Computed values

At the r²SCAN+rVV10 level, one Ga atom on a free-standing 1H-WS2 sheet with an isolated W vacancy (where it lands) shows a net atomic charge of Ga from Bader analysis of 1.33 e, a local magnetic moment on the Ga atom from Hirshfeld partitioning of 0.09 μB, a net spin moment of 3 μB, a nearest-neighbour Ga–S distance of 2.45 Å and a nearest-neighbour Ga–W distance of 3.25 Å.
At the r2SCAN level, an As–H defect pair (As_Ga–H_i) in gallium arsenide (GaAs) (charge -1) shows a Ga Bader charge averaged over 3 atoms located 5.2 Å from the center of the defect of 0.66 e.
According to r2SCAN, an O–P defect pair (ON–PN) in gallium nitride (GaN) (charge +1, atom: Ga with 2 N at 1.91 Å, 1 O at 2.02 Å and 1 P at 2.20 Å, 2.0 Å from the defect) has a ground-state Bader charge of Ga of 1.47 e and a Ga Bader charge variation ΔQ with respect to the perfect lattice of -0.14 e.
According to r2SCAN, a Ga-site vacancy (VGa) in IGZO (InGaZnO4) in P2/m, No. 10 (Ga and Zn ordered in rows, charge -3) has a Ga Bader charge averaged over 2 atoms located 3.3 Å from the center of the defect of 1.91 e and an In Bader charge averaged over 2 atoms located 3.6 Å from the center of the defect of 1.92 e.
According to r2SCAN, a C–H defect pair (C_O–H_i) in monoclinic gallium oxide (charge +1, on the O site with 3 Ga at 1.84 to 1.94 Å) has a Ga Bader charge averaged over 2 atoms located 3.8 Å from the center of the defect of 1.90 e and a Bader charge of one O atom 4.0 Å from the defect center of -1.28 e.
At the r2SCAN level, an extra Ga atom in fluorosilicate glass (SiOF) with 7% F (charge +2, mean over cells' lowest sites) (remark: the glass is a bond-switching model) shows a net atomic charge of Ga from Bader analysis of 1.46 e and a net spin moment of 1 μB.
At the r2SCAN level, a N dopant on a P site (NP) in gallium phosphide (GaP) (charge 0) shows a Ga Bader charge averaged over 4 atoms located 2.1 Å from the center of the defect of 0.97 e, a P Bader charge averaged over 11 atoms located 3.8 Å from the center of the defect of -0.81 e, a Ga Bader charge averaged over 4 atoms located 4.5 Å from the center of the defect of 0.79 e and a Bader charge of one P atom 5.4 Å from the defect center of -0.80 e.